Computed values

Within r2SCAN+U+rVV10, NaCaVCl6 (P-31c) is found to have an other spins edge below the valence band top of 0.79 eV and an other spins edge above the conduction band bottom of 1.24 eV.